First-principles data

Calculations on ordered Sc0.75Al0.25N (Pm-3m) with DFT-PBEsol yield a compression modulus of 218 GPa.
Calculations on bismuth nickel sulfide (Bi3Ni3S8) (R-3m) with PET-OMat-S (machine-learned potential) yield a compression modulus of 65 GPa.
With DFT-PBE, we obtain for ordered Rb0.5K0.5H (R-3m) a compression modulus of 13 GPa.
Calculations on ordered Na0.5Li0.5Ta0.5Nb0.5O3 (R3) with MACE-MPA-0+D3(BJ) (machine-learned potential) yield a compression modulus of 116 GPa.